{"formula": "monoclinic Co3Ni3Cu", "sg": "Cm, monoclinic", "xc": "DFT (PBEsol)", "DOS within ~0.2 eV of E_F [states/eV per atom]": 1.060, "electron spin polarization in an energy window around E_F [%]": -69.69, "highest spin moment of any atom [Bohr magnetons]": 1.686}
{"formula": "L12 Pt3Ga", "sg": "Pm-3m", "xc": "r2SCAN meta-GGA", "DOS within ~0.2 eV of E_F [states/eV per atom]": 0.637, "Fermi velocity averaged over the Fermi surface [10⁵ m/s]": 3.639}
{"formula": "MAX-phase V2GaC", "case": "uniaxial strain ε = -1% along [1-100]", "xc": "DFT (PBEsol)", "DOS within ~0.2 eV of E_F [states/eV per atom]": 0.561, "elastic strain energy [meV per atom]": 1.142, "uniaxial tensile stress (negative in compression) [GPa]": -3.135}
{"formula": "tetragonal UFe4C4", "sg": "I4/m, tetragonal", "xc": "HSE06 hybrid DFT", "DOS within ~0.2 eV of E_F [states/eV per atom]": 0.361, "electron spin polarization in an energy window around E_F [%]": -11.41, "highest spin moment of any atom [Bohr magnetons]": 1.633}
{"formula": "monoclinic TiPtTe4", "sg": "P2/m, monoclinic", "case": "pressurized to 6 GPa", "xc": "r2SCAN+D3(BJ)", "DOS within ~0.2 eV of E_F [states/eV per atom]": 0.523}
{"formula": "tetragonal La2Ir3GaSi4", "sg": "P-4m2, tetragonal", "case": "pressurized to 1.5 GPa", "xc": "v2-sregTM", "DOS within ~0.2 eV of E_F [states/eV per atom]": 0.631}
{"formula": "rhombohedral Rh2NiAl4", "sg": "R-3m, rhombohedral", "case": "(0001) plane strained biaxially by -1.5%", "xc": "HSE06 hybrid DFT", "DOS within ~0.2 eV of E_F [states/eV per atom]": 0.195, "elastic strain energy [meV per atom]": 6.739, "mean in-plane normal stress in the tension-positive convention [GPa]": -5.213}
{"formula": "PtPd5As", "sg": "P4/mmm", "case": "+0.75% biaxial strain in the (001) plane", "xc": "r2SCAN+rVV10", "DOS within ~0.2 eV of E_F [states/eV per atom]": 0.625}